DFT-r2SCAN gives an O atom (bonded to 4 Zn; 3.55 Å from the defect) at interstitial H (charge -1; as a hydroxyl; nearest metals Zn at 2.5 Å, Zn at 2.6 Å, In at 2.6 Å, In at 2.8 Å and Ga at 2.9 Å) in non-crystalline InGaZnO4 (remark: such values missed their lab check; a learned potential made the glass; metals trap two of the electrons, and in HSE06 such forms are almost never as stable as charge +1; includes a lasting rearrangement of the glass) a quadrupole coupling C_Q of ¹⁷O of 2.62 MHz and a field-gradient asymmetry η of 0.56.